First-principles data

initially bare TiN(111), ending in Ti, after replacing 3.2 N per nm² by 3 Cl each, reaction N(surface) + 3 HCl(g) → 3 Cl(surface) + NH3(g), surface unit cell of 0.93 nm²
functional: r2SCAN+rVV10
remark: not checked against measurements; r2SCAN+rVV10's magnetism here may be an artefact
average reaction energy from zero to this coverage: -5.86 eV
mean energy of reaction for raising the coverage from 1.1 per nm² to this value: -5.62 eV

bare (0001)-oriented β-Si3N4 surface, C atom (in C5H7O2; bonded to H and 2 C, and to Si of the surface) of reacted acetylacetone (enol) (split into C5H7O2 (on N and Si) and H (on N)), coverage 0.67 × 10¹⁴ cm⁻²
functional: PBEsol ΔSCF on r2SCAN+rVV10 geometries
remark: not checked against measurements; the surface is metastable, as it has a lower form; other products may be lower
ΔBE(C 1s) vs. C bonded to H and 2 C in Hacac(g): -0.26 eV

first transition state in the aqueous cleavage of the Si-H bond of Si-H on the dimer of a nine-atom cage cut from Si(100) and capped with H (a cluster model of silicon) by HF2⁻, 3 further explicit waters, etchant at 1 mol/L, associative path; at this point: Si-F forms
functional: B3LYP-D4/C-PCM
interatomic distance r(Si-H) for the bond to the departing group: 1.483 Å
unsigned wavenumber of the imaginary mode: 107 cm⁻¹
incipient Si–F bond length: 2.295 Å
angle between the forming bond and the leaving-group bond: 77 °

free pair of neutral krypton and technetium atoms, lowest electronic state found, unrestricted calculation
functional: scalar-relativistic r2SCAN
spin-squared expectation value ⟨S²⟩ at 0.3 Å: 0.75
spin-squared expectation value ⟨S²⟩ at 0.35 Å: 0.75
spin-squared expectation value ⟨S²⟩ at 0.4 Å: 0.75
spin-squared expectation value ⟨S²⟩ at 0.45 Å: 0.76
spin-squared expectation value ⟨S²⟩ at 0.5 Å: 0.76
spin-squared expectation value ⟨S²⟩ at 0.6 Å: 0.76

amorphous H12Si108 (a-Si:H, 10 at.% H), reaction Si-Si + H2 → Si-H + H-Si of one molecule with one Si-Si bond, at one 2.34 Å bond picked for a low transition state, with the attacked Si bonded to 4 Si, and the leaving Si to 4 Si at angles of 93°, 104° and 139° to the bond, before the molecule comes
functional: r2SCAN+rVV10
remark: a learned potential made the glass
Bader charge on the attacked Si atom: -0.02 e
Bader charge of the leaving silicon: 0.07 e

gas-phase dissociative electron attachment e⁻ + La(iPrCp)2 → La(iPrCp) + iPrCp⁻
functional: ωB97M-V//ωB97X-D3(BJ)
remark: not checked against measurements; a ground state's spin is unsure; spin-contaminated
minimum energy thermochemically required for the reaction at 0 K: 2.57 eV

the reaction Mo((CH3)3CN)2(N(CH3)2)2* + O* → Mo(CH3C(CH2)(CH3)N)((CH3)3CN)(N(CH3)2)2* + OH* on Mo(110)
functional: optB88-vdW//rev-vdW-DF2
remark: the same calculation in rev-vdW-DF2 missed its lab check
activation energy relative to the separately adsorbed reactants: 1.64 eV

fcc Ag, B_i, in the lowest-energy configuration along its migration path
functional: GGA-PBEsol
remark: this method missed its lab check
isotropic elastic dipole (positive for lattice expansion): 7.8 eV

isolated Co adatom on free-standing graphene containing a Stone-Wales defect, relaxed adsorbed position, 72 atoms per periodic cell of the sheet
functional: r2SCAN+rVV10
work function of the atom-bearing side: 3.89 eV

gas-phase dipolar dissociation e⁻ + Cd(OH) → Cd⁺ + OH⁻ + e⁻
functional: B2GP-PLYP-D3(BJ)//ωB97X-D3(BJ)
remark: not checked against measurements
minimum energy thermochemically required for the reaction at 0 K: 8.43 eV

reaction RuCp2* → Ru(cyclo[CCHCHCHCH])(Cp)* + H* on Ru(10-11)
functional: RPBE//rev-vdW-DF2
remark: the reactant is unbound in this method, so this means little
activation barrier relative to the adsorbed reactant: 0.53 eV

gaseous GaMe3(OMe2), name: (dimethyl ether)trimethylgallium
functional: ωB97M-V//ωB97X-D3(BJ)
remark: not checked against measurements
ionisation energy (vertical): 8.90 eV
adiabatic IP: 7.78 eV

Si (space group Fd-3m, no. 227), Ge_Si at the (111) extrinsic stacking fault, in the q = 0 charge state
functional: r2SCAN (VASP)
remark: not checked against measurements; no larger than its uncertainty
Δγ per 1% of sites (dilute random solution estimate): 0.0 mJ/m²

pristine W(110), (diisopropylamino)silane adsorbed on a full inhibitor layer of (dimethylamino)trimethylsilane (bound by SiMe3(NMe2) → SiC5H14N* + ½ H2; 2.0 per nm²), less one molecule per cell,, at a gas pressure of 10 Pa, in a 1.48 nm² simulation cell
functional: transition-state theory on rev-vdW-DF2//r2SCAN+rVV10
remark: not checked against measurements; with estimated vibrations
common logarithm of the fraction of sites occupied by the intact molecule at equilibrium at 250 °C, disregarding reactions: 0.0

pristine Cu(111), reaction [C5H7O2]* + HfCp(NMe2)3 → NMe2* + [C5H7O2]Hf(C5H5)(NMe2)2* (HfCp(NMe2)3 = (cyclopentadienyl)tris(dimethylamido)hafnium) at a full inhibitor layer of acetylacetone (enol) (bound by Hacac → C5H7O2* + ½ H2; 2.7 per nm²), less one molecule per cell,, 1.48 nm² surface unit cell
functional: r2SCAN+rVV10
remark: an unconfirmed saddle
Bader partial charge on the reacting Cu atom in the transition-state structure: 0.22 e
Bader partial charge on the reacting O atom in the transition-state structure: -1.27 e
Bader partial charge on the reacting Hf atom in the transition-state structure: 2.42 e
Bader partial charge on the reacting N atom in the transition-state structure: -1.07 e

oxygen segregated at the Ru(0001)∥N-terminated WC-type TaN(0001) coincidence interface, energetically preferred interstitial site, solute coverage of one atom per 1.01 nm², surface unit cells matched 16:13, relative rotation 13.9°, 2.2% and 2.2% strain on TaN
functional: r²SCAN
remark: not checked against measurements; an idealized interface, with no sites tried inside the TaN
solute trapping energy relative to an interstitial site in bulk Ru, negative if trapped: -0.58 eV

ZnCl(CO) + Cl⁻ channel of DEA to gaseous ZnCl2(CO)
functional: CCSD(T)//ωB97X-D3(BJ)
remark: not checked against measurements; a ligand is only loosely held, with no true bond
minimum energy thermochemically required for the reaction at 0 K: 1.05 eV

Hf(NEtMe)4 adsorbed on amorphous SiO2 with 4.1 Si-CH3 per nm², intact molecule, surface coverage 0.69 nm^-2
functional: r2SCAN+rVV10
remark: one small patch, and a learned potential made the glass
net Bader charge of the adsorbate: 0.03 e
change in vacuum level on adsorption: 0.10 eV

clean GaAs(111)B-2×2, neutral Sb atom on As's site, 1.66 nm² cell
functional: r2SCAN+rVV10
mean length of the Sb atom's bonds to the host (in an adatom's place): 2.66 Å
mean length of the Sb atom's bonds to the host (in the top atomic layer (a site that bears an adatom)): 2.63 Å
mean length of the Sb atom's bonds to the host (in the top atomic layer (a threefold site)): 2.60 Å
average Sb–host bond length for Sb in the third atomic layer: 2.60 Å
mean length of the Sb atom's bonds to the host (in the fifth atomic layer): 2.59 Å

tetragonal (P42/nmc) HfO2 with Ba on 3.12% of the cation sites and compensating vacancies on 1.56% of the O sites, clamped to the polar phase's (111) plane at +2% biaxial strain, in its own lowest orientation, one quasi-random Hf31BaO63 cell
functional: r2SCAN+rVV10
remark: this method missed its lab check; the tetragonal cell is distorted, and is tetragonal only on average; linear only in small fields
ε_r^S (static, mean): 36.8
clamped out-of-plane static dielectric constant, with the fourfold axis tilted about 55° from the normal: 26.1
minimum principal static dielectric constant (clamped, constant strain): 25.5
intermediate principal static κ at fixed strain: 32.3
largest eigenvalue of the static dielectric tensor at fixed strain: 52.5

Ruddlesden-Popper Sr3Sn2O7, stress-free
functional: r2SCAN+rVV10
remark: not checked against measurements
energy relative to 2 perovskite SrSnO3 + 1 rock-salt SrO: -106.9 meV per formula unit

MoOCl3 on Mo/N-terminated β-Mo2N(001)
functional: detailed balance with unit sticking on RPBE//rev-vdW-DF2
remark: the same calculation in rev-vdW-DF2 missed its lab check on binding energies
log10 k_des(200 °C) in s⁻¹: -18.2
log10 k_des(300 °C) in s⁻¹: -11.6
log10 k_des(400 °C) in s⁻¹: -6.9

low-density a-InGaZnO4 (ρ = 5.24 g/cm³), O atom (bonded to 1 In, 1 Ga and 1 Zn; 2.85 Å from the defect) at an O vacancy holding two H (charge +2; as one H on metal and a hydroxyl; the missing O was bonded to 2 Ga and 1 Zn; nearest metals Ga at 1.7 Å, Ga at 1.9 Å, In at 4.0 Å, Ga at 4.0 Å and Zn at 4.2 Å)
functional: HSE06 on r2SCAN geometries
remark: such values missed their lab check; a learned potential made the glass
¹⁷O quadrupolar coupling constant C_Q: 5.49 MHz

Br transfer from adsorbed Al(N(CH3)2)3Br to the Al-terminated Al3Ta(110) surface to leave adsorbed Al(N(CH3)2)3
functional: rev-vdW-DF2
Al-Br bond length in the transition state (breaking bond): 3.03 Å
imaginary frequency of the transition state (magnitude, rigid slab): 54 cm⁻¹
q_ads(TS), net Bader charge: -1.22 e
zero-point energy contribution to the forward activation barrier: -0.04 eV